Calculated properties

transition-state theory on optB88-vdW//r²SCAN+rVV10 predicts that 1,2-ethanedithiol adsorbed on amorphous SiO2 film surface with an areal OH density of 4.1/nm² (1.45 nm² surface unit cell, gas-phase pressure of 10 Pa) (remark: not checked against measurements; one patch of a glass that a learned potential made; the slab has a lower form) has a log10(θ) at adsorption-desorption equilibrium for the intact molecule, 250 °C, reactions ignored of -2.8. RPBE//rev-vdW-DF2 gives C2H2 on Ir(111) with 16.5 preadsorbed Si atoms per nm² (1.03 nm² of surface per periodic cell) (remark: the same calculation in rev-vdW-DF2 missed its lab check on clean surfaces; the surface itself rearranges; the layer has a lower arrangement that the search missed; the layer is metastable) an adsorption energy E_ads (negative = bound) of -2.65 eV and a ΔΔE_ads vs. clean surface (positive = weaker binding) of -0.34 eV.